Calculated properties

Within PET-OMat-S (machine-learned potential), Cl substituting for S (site 3 of 4) in Pb4Sn3S4Se3 (space group Cm) (1 in 12) is found to have a substitution energy of -0.7 eV.
Within r²SCAN, a neutral Se vacancy (site 4 of 7) in W3MoSSe7 (space group Pm) (24-atom cell, from the pure elements) (remark: doubtful: it includes the strain energy of another functional's geometry) is found to have an E_form of 3.2 eV.
A neutral P vacancy (next to 4 Hf and 5 Ti) in HfTi3P2 (space group I4mm) (30-atom cell, from the pure elements) was studied in vdW-DF3-opt2 (remark: doubtful: it includes the strain energy of another functional's geometry), where its E_form equals 5.1 eV.
Ti3PtSi4 (space group Pm) was studied in r2SCAN+SOC, where its density of states N(E) averaged over approximately E_F ± 0.4 eV equals 0.555 states/eV per atom.